Computed values

formula & space group & theory & result \\
\hline
La5GdN6 & P1 & r2SCAN & average QTAIM charge of La 1.80 e; average QTAIM charge of Gd 1.85 e; average QTAIM charge of N -1.81 e \\
Cu1 Hf1 Pt1 Rh1 & #47 & r2SCAN & average QTAIM charge of Hf 1.83 e; average QTAIM charge of Rh -0.72 e; average QTAIM charge of Pt -1.13 e; average QTAIM charge of Cu 0.02 e \\
Au1 Rh1 V3 & #107 & r2SCAN & average QTAIM charge of V 0.51 e; average QTAIM charge of Rh -0.77 e; average QTAIM charge of Au -0.76 e \\
Hf1 Pd6 Zn5 & #65 & r2SCAN & average QTAIM charge of Hf 1.79 e; average QTAIM charge of Pd -0.61 e; average QTAIM charge of Zn 0.38 e \\
LaY2In9 & P4/mmm & r2SCAN & average QTAIM charge of La 1.21 e; average QTAIM charge of Y 1.46 e; average QTAIM charge of In -0.46 e \\
Ag3 Al4 In1 Sr2 & #115 & r2SCAN & average QTAIM charge of Sr 1.37 e; average QTAIM charge of Ag -1.62 e; average QTAIM charge of In -0.76 e; average QTAIM charge of Al 0.72 e \\
NpTe2Br2 & C2/m & r2SCAN+rVV10 & average QTAIM charge of Np 1.86 e; average QTAIM charge of Te -0.29 e; average QTAIM charge of Br -0.64 e \\
potassium fluoroselenite & #11 & r2SCAN & average QTAIM charge of K 0.90 e; average QTAIM charge of Se 2.06 e; average QTAIM charge of O -1.13 e; average QTAIM charge of F -0.70 e \\
cubic perovskite ScRh$_3$B & - & r2SCAN & average QTAIM charge of Sc 1.70 e; average QTAIM charge of Rh -0.56 e; average QTAIM charge of B 0.00 e \\
Au7 Ca3 Ge2 Sn2 & #44 & r2SCAN & average QTAIM charge of Ca 1.45 e; average QTAIM charge of Au -0.68 e; average QTAIM charge of Sn 0.26 e; average QTAIM charge of Ge -0.05 e \\
S1 Sb2 Te3 Y6 & #12 & r2SCAN+rVV10 & average QTAIM charge of Y 1.67 e; average QTAIM charge of Sb -1.87 e; average QTAIM charge of Te -1.47 e; average QTAIM charge of S -1.88 e \\
Ge1 La1 Ni1 & #109 & r2SCAN & average QTAIM charge of La 1.51 e; average QTAIM charge of Ni -0.60 e; average QTAIM charge of Ge -0.91 e \\